First-principles data

With DD-PBE0 on HSE06 geometries, we obtain for the C-Be pair (C_O–Be_Ga) in beta-Ga2O3 (charge 0, spin 1/2, on the Ga site with 4 O at a mean 1.84 Å and the O site with 3 Ga at a mean 1.87 Å, about C1 symmetry, nucleus: C with 1 O at 1.47 Å and 2 Ga at 1.96 to 1.99 Å, part of the defect and with the most spin) (remark: this charge is never the stable one) an isotropic HFCC for ¹³C of 116 MHz, a dipolar part of the ¹³C hyperfine interaction, (A∥ − A_iso)/2 of 70.8 MHz and a net spin within the atom's Voronoi cell of 0.724 electrons.